When the reaction MoF4* → MoF3* + F* on Si-terminated Mo3Si(110) is calculated with harmonic transition-state theory on optB88-vdW//rev-vdW-DF2 (remark: the same calculation in rev-vdW-DF2 missed its lab check on barriers; a bond is so stretched that an adsorbate may be little more than its pieces), the lg(k$_{fwd}$/s⁻¹) at 200 °C is 11.2, the lg(k$_{fwd}$/s⁻¹) at 300 °C is 11.4 and the lg(k$_{fwd}$/s⁻¹) at 400 °C is 11.6.
When bis(ethylcyclopentadienyl)ruthenium adsorbed on a full inhibitor layer of ethanol (bound by EtOH + OH* → C2H5O* + H2O; 5.4 per nm²), less one molecule per cell, on amorphous Al2O3 with 7.2 OH per nm² (1.11 nm² cell, gas at 10 Pa) is calculated with transition-state theory on HSE06-D3(BJ)//r2SCAN+rVV10 (remark: not checked against measurements; one patch of a glass that a learned potential made; the slab has a lower form; with estimated vibrations), the lg θ$_{eq}$ for molecular adsorption at 250 °C, with no reactions considered is -6.5.
We ran r2SCAN ΔSCF on r2SCAN+rVV10 geometries on a surface Ni atom (bonded to 6 Al and 4 Ni, and to Si of the adsorbate; 0.1 Å below the adsorbate-free surface's top heavy atom) beside reacted SiH3Cl (split into SiH3 (on Ni) and Cl (on Al and Ni)) on bare NiAl(110) (coverage 1.08 per nm²) (remark: its lab check passed, but had no case like this; other products may be lower) and found that its BE(Ni 2p3/2) relative to the Fermi edge with single-line experimental calibration is 853.17 eV, its Ni 2p3/2 CLS relative to the substrate component is 0.30 eV, its initial-state term of ΔE$_{B}$(Ni 2p3/2) relative to the substrate line is 0.24 eV and its Ni 2p3/2 final-state shift vs. the substrate line is 0.06 eV.
We ran LAK on r2SCAN geometries on an In atom (neighbours O at 2.05, 2.06, 2.07 and 2.10 Å; nearest metal Ga at 3.16 Å; 2.16 Å from the defect) at an O vacancy (charge +1; the missing O was bonded to 2 In and 2 Zn; nearest metals In at 2.0 Å, Zn at 2.1 Å, In at 2.2 Å, Zn at 2.6 Å and Ga at 3.6 Å) in amorphous phase of In-Ga-Zn-O with 5:1:6 cation stoichiometry (remark: a learned potential made the glass; this form is never the stable one in HSE06) and found that its s-projected atomic spin population (PAW sphere) is 0.006 electrons, its p-projected spin density integrated over the atomic PAW sphere is 0.001 electrons and its n$_{d}$↑ − n$_{d}$↓ in the atom's PAW sphere is 0.004 electrons.
When an I atom (bonded to H, and to Ir of the surface; donating an H bond to O) of intact adsorbed HI on Ir(111) surface with a 1/4 ML (2×2) oxygen overlayer in fcc hollow sites (coverage 0.98 × 10¹⁴ cm⁻²) is calculated with RPBE ΔSCF on r2SCAN+rVV10 geometries (remark: not checked against measurements; at best metastable, as a reacted form is lower), the I 3d5/2 core-level shift (CLS) from I bound to H in gas-phase HI after conversion to the vacuum scale by adding the adsorbate-free surface's work function is -1.44 eV.
When the decomposition of adsorbed Al(N(CH$_{3}$)$_{2}$)Cl to surface-bound Al(N(CH$_{3}$)$_{2}$) and an adsorbed chlorine atom on the Al/Rh-terminated (110) surface of RhAl is calculated with RPBE//rev-vdW-DF2 (remark: this method puts whole depositions too far uphill), the energy of reaction with all species adsorbed separately is 0.29 eV.
When a freestanding (100)-oriented cubic Fm-3m HfO$_{2}$ thin film with a thickness of 8 cation layers (bare slab, symmetry preserved) is calculated with LDA on r2SCAN+rVV10 geometries (remark: not checked against measurements), the ΔE$_{bulk}$ of the parent phase relative to the m-phase (P21/c) is 166.0 meV per cation.
We ran LAK on r2SCAN geometries on an O atom (neighbours Zn at 1.89 Å (which has 4 O), Zn at 2.03 Å (4 O), Zn at 2.04 Å (3 O), In at 2.45 Å (6 O); 2.59 Å from the defect) at an O vacancy (charge 0; the missing O was bonded to 1 In and 3 Zn; nearest metals Zn at 1.6 Å, Zn at 1.8 Å, In at 1.9 Å, Zn at 2.5 Å and Ga at 3.3 Å) in non-crystalline InGaZnO$_{4}$ (remark: such values missed their lab check; a learned potential made the glass) and found that its ¹⁷O NMR quadrupolar coupling parameter C_Q is -1.94 MHz and its electric-field-gradient (EFG) asymmetry η is 0.79.
We ran DD-RSH-CAM on a $\mathrm{H_{O}}$ center in tetragonal perovskite PbTiO$_{3}$ (site 1b, first coordination shell 1 × Ti, average site–Ti distance 1.76 Å) (remark: this method missed its lab check on levels) and found that its zero-phonon line for hole capture in charge state 0 is 2.33 eV, its relaxation energy E$_{rel}$ (hole capture, initial charge 0) is 1.08 eV, its average phonon energy for hole capture in charge state 0 is 97 meV, its HR factor S, lower limit (h⁺ capture, charge state 0) is 11.0, its ΔE$_{b}$ (classical, nonradiative hole capture, q = 0) is 0.37 eV and its vertical emission energy for radiative hole capture by the 0 state is 1.25 eV.
When rock-salt MgO with 8 Be for Mg in 16 formula units (one quasi-random cell, stress-free) is calculated with DFT (PBEsol) (remark: not checked against measurements; the rock-salt cell is probably only metastable), the total energy referenced to 0.5 NaCl-type MgO plus 0.5 wurtzite-type BeO is 461.5 meV per formula unit.
We ran RPBE//rev-vdW-DF2 on the reaction Ru(OH)* → Ru* + OH* on Ru/Si-terminated CsCl-type RuSi(110) (remark: the surface itself rearranges) and found that its activation energy from the adsorbed reactant is 0.81 eV.
When a $\mathrm{Zr_{Al}}$ center in AlN (lowest-energy configuration for each charge state) is calculated with DD-r2SCAN (remark: not checked against measurements), the lowest principal elastic dipole moment at charge -1 and E$_{F}$ = E$_{v}$ (positive sign: defect expands the lattice) is 3.9 eV, the middle of the three eigenvalues of the elastic dipole P, charge state q = -1, Fermi level pinned at the VBM, P > 0 for expansion is 22.5 eV and the highest principal component of the elastic dipole tensor, P$_{max}$ (charge state -1, Fermi level at the valence band maximum, positive for expansion of the host) is 22.5 eV.
We ran DFT (PBEsol) on W at the Σ3 (111)[1$\bar{1}$0] symmetric tilt grain boundary in bcc Mo (1.45 at/nm² of solute) (remark: the same calculation in r2SCAN missed its lab check; the solute's site lies off the boundary plane) and found that its segregation energy at the most favorable segregation site, referenced to the lowest-energy bulk Mo site (negative means segregation is favorable) is 0.00 eV.
When a $\mathrm{P_{Si}}$ center in α-quartz SiO$_{2}$ [#154] (charge 0, spin 1/2, about C2 symmetry, nucleus: O with 2 Si at 1.61 to 1.62 Å, 4.09 Å from the atom with the most spin, mean of 2 alike) is calculated with PBEsol on HSE06 geometries (remark: this charge is never the stable one), the isotropic ¹⁷O HFCC is -6.29 MHz, the anisotropic part b of the ¹⁷O hyperfine interaction (A∥ = a$_{iso}$ + 2b) is -2.06 MHz, the nuclear quadrupole coupling constant of ¹⁷O is -4.77 MHz and the net spin within the atom's Voronoi cell is 0.013 electrons.
We ran optB88-vdW//rev-vdW-DF2 on SiH2F2 adsorbed on Si-terminated MnP-type RhSi(011) (axes b < a < c) (remark: the same calculation in rev-vdW-DF2 missed its lab check on binding energies; some starts fell apart, so it may be short-lived) and found that its harmonic-oscillator adsorption free energy at 10 Pa, 200 °C is 0.67 eV, its harmonic-oscillator adsorption free energy at 10 Pa, 300 °C is 0.91 eV and its harmonic-oscillator adsorption free energy at 10 Pa, 400 °C is 1.15 eV.
We ran ωB97M-V/SMD//B3LYP-D4 with no outer waters on [Ti(CH$_{3}$O$_{3}$S)(OH)$_{3}$(H$_{2}$O)$_{2}$] in aqueous solution (distorted octahedral, singlet, ligand bound by 1 sulfuryl O; ligand, in any protonation state: methanesulfonate) and found that its HOMO energy is -10.680 eV, its E(LUMO) (may correspond to a diffuse state) is 0.366 eV, its continuum solvation energy is -135.5 kJ/mol and its electric dipole moment is 9.83 D.
We ran rev-vdW-DF2 on an adlayer of atomic F on Si-terminated CoSi2(111) (1.12 nm² cell) (remark: the surface itself rearranges) and found that its Φ at 13.5 adsorbates per nm² is 6.94 eV and its mean atoms-in-molecules (Bader) net charge per adsorbate at 13.5 per square nanometre is -0.83 e.
When a 5-layer stack of MoS2 in AbA BcB CaC BcB AbA stacking (stacking written from the bottom layer up, anion sites capitalized) is calculated with optB86b-vdW (remark: not checked against measurements), the vdW gap d$_{vdW}$ between layers 1 and 2 from the bottom (atomic plane to atomic plane) is 3.034 Å, the vdW gap d$_{vdW}$ between layers 2 and 3 from the bottom (atomic plane to atomic plane) is 3.033 Å, the vdW gap d$_{vdW}$ between layers 3 and 4 from the bottom (atomic plane to atomic plane) is 3.033 Å and the vdW gap d$_{vdW}$ between layers 4 and 5 from the bottom (atomic plane to atomic plane) is 3.034 Å.
We ran harmonic transition-state theory on r2SCAN+rVV10//rev-vdW-DF2 on the reaction Ru(dmbd)(CO)3* → Ru(dmbd)(CO)2* + CO* on Al-terminated RuAl(100) (dmbd: 2,3-dimethylbutadiene) (remark: the same calculation in rev-vdW-DF2 missed its lab check on barriers) and found that its lg(k$_{fwd}$/s⁻¹) at 200 °C is 5.1, its lg(k$_{fwd}$/s⁻¹) at 300 °C is 6.4, its lg(k$_{fwd}$/s⁻¹) at 400 °C is 7.3, its log10 of the reverse rate coefficient in s⁻¹ per surface site at 300 °C, for unit coverages of the reacting species is -5.1 and its log₁₀ of the surface reaction probability per collision from the gas phase at 300 °C is -2.6.
We ran RPBE on rescaled r2SCAN geometries on an unsupported (111) film with a thickness of 1.1 nm, made of Rh [#225] (thickness: 5 atomic layers, top-side adsorbate: ordered H at 8 atoms/nm², temperature: 300 K, transport direction: [1$\bar{2}$1]) (remark: not checked against measurements; functionals differ widely on its moments) and found that its ballistic conductance per unit width at E − E$_{F}$ = -0.2 eV is 24.4 G₀/nm, its ballistic conductance per unit width at E − E$_{F}$ = -0.1 eV is 24.3 G₀/nm, its ballistic conductance per unit width at E − E$_{F}$ = +0.1 eV is 23.1 G₀/nm and its ballistic conductance per unit width at E − E$_{F}$ = +0.2 eV is 22.6 G₀/nm.
We ran harmonic transition-state theory on rev-vdW-DF2 on the reaction Ru(C6H6)(chd)* + O* → Ru(C6H6)* + cyclo[CH(O)CH2CH2CHCHCH]* on Ru(0001) precovered with 7.5 O per nm² (1.59 nm² cell, chd: 1,3-cyclohexadiene) (remark: this method missed its lab check on clean surfaces' barriers; only an estimate, as no saddle converged; may be too fast, as any rise to the separated fragments isn't counted) and found that its log10 of the forward reaction rate per site in s⁻¹ at unit coverages and 200 °C is -36.9, its log10 of the forward reaction rate per site in s⁻¹ at unit coverages and 300 °C is -28.3 and its log10 of the forward reaction rate per site in s⁻¹ at unit coverages and 400 °C is -22.3.
We ran scalar-relativistic Hartree-Fock on a neutral C atom interacting with a neutral I atom in vacuum (zero of energy at infinitely separated atoms, lowest electronic state obtained) (remark: not checked against measurements) and found that its interaction potential at an internuclear distance of 1.8 Å is -0.259 eV and its interaction potential at an internuclear distance of 2 Å is -0.992 eV.
When an isolated pair of neutral Ne and Fe atoms (lowest electronic state found, head-on collision, by centre-of-mass energy) is calculated with scalar-relativistic LDA (remark: not checked against measurements), the minimum interatomic separation R$_{min}$ in a collision at 1000 eV is 0.4033 Å and the minimum interatomic separation R$_{min}$ in a collision at 3000 eV is 0.2572 Å.
We ran r2SCAN+rVV10 on the etch reaction CuCl2(s) + H2(g) → CuHCl(g) + HCl(g) of CuCl$_{2}$ bulk phase [C2/m] and found that its net reaction energy per atom removed is 3.28 eV.